With r2SCAN shifted to the HSE06 gap, we obtain for AuTc(PO4)2 in P-1, No. 2 a refractive index at 589 nm (at 48° from b) of 2.07, a refractive index at 589 nm (at 39° from a) of 2.42 and a refractive index at 589 nm (at 30° from c) of 3.58.
With r2SCAN+U shifted to the HSE06 gap, we obtain for Bi2CuFeO6 in R3, No. 146 a refractive index at 589 nm (across c) of 3.26 and a refractive index at 589 nm (along c) of 3.30.